Computed values

Calculations on the F–Ti complex (F_O–Ti_Hf) in polar orthorhombic hafnium oxide (space group Pca2_1) (charge -1, spin 1, on the O site with 3 Hf at a mean 2.10 Å, about C1 symmetry, nucleus: Hf with 7 O at 2.06 to 2.23 Å, 3.32 Å from the atom with the most spin) with DD-PBE0 on HSE06 geometries (remark: hardly checked against measurements for such a metal; the electron may be partly the host's own; the isotropic part lacks core polarization) yield a ¹⁷⁷Hf isotropic hyperfine parameter a_iso of 3.56 MHz and a ¹⁷⁷Hf anisotropic hyperfine parameter b (A∥ = a + 2b) of -0.15 MHz.